Within GW (G₀W₀@r²SCAN), GaLaOSe₂ (space group Pca2₁, orthorhombic) is found to have a calculated widest gap near the Fermi level of 2.805 eV and a calculated gap between filled and empty levels of 2.805 eV.
Within r2SCAN meta-GGA, a Pb-on-Sn substitution (site 3 of 8) in ordered Sn₀.₅Ge₀.₄₃₇₅Si₀.₀₆₂₅ (space group P1, triclinic) (1 in every 16 substituted) is found to have a lattice constant a of 4.321 Å, a lattice constant b of 7.514 Å, a lattice constant c of 14.87 Å, a mean distance from the doped site to its 4 nearest neighbours of 2.731 Å and a change in volume per atom of 0.644 %.
Within PBEsol+DMFT, MnSr₂O₃F (space group P4/nmm, tetragonal) (remark: not the ground state) is found to have a largest lasting moment of a d shell in the paramagnet of 3.846 μB and a largest instantaneous moment of a d shell of 3.930 μB.
Within DFT (PBEsol), the (110) surface of SrTl (space group Pm-3m) (17.0 Å film) is found to have a work function of 3.01 eV.